DFT results

Calculations on NaMg₂In (space group Fm3̄m, No. 225) with a learned potential, harmonic, on a structure that the potential relaxed and DFT didn't yield a frequency of the softest zone-centre optic mode with a machine-learning interatomic potential (negative when imaginary) of 126 cm^-1, a highest Γ-point phonon frequency without LO-TO splitting (machine-learning potential) of 218 cm^-1, a MLIP-predicted frequency of the softest cell-doubling mode (negative for an unstable mode) of 49 cm^-1, a MLIP minimum phonon frequency ω_min (negative if imaginary, otherwise 0) of 0 cm^-1, a maximum phonon frequency (machine-learning potential) of 238 cm^-1 and an average phonon frequency from a machine-learning interatomic potential of 146 cm^-1.
Calculations on ZrOsP (space group P6̄2m, No. 189) with a learned potential, harmonic, on a structure that the potential relaxed and DFT didn't yield a frequency of the softest zone-centre optic mode with a machine-learning interatomic potential (negative when imaginary) of 37 cm^-1, a highest Γ-point phonon frequency without LO-TO splitting (machine-learning potential) of 379 cm^-1, a MLIP-predicted frequency of the softest cell-doubling mode (negative for an unstable mode) of -13 cm^-1, a MLIP minimum phonon frequency ω_min (negative if imaginary, otherwise 0) of -15 cm^-1 and a maximum phonon frequency (machine-learning potential) of 392 cm^-1.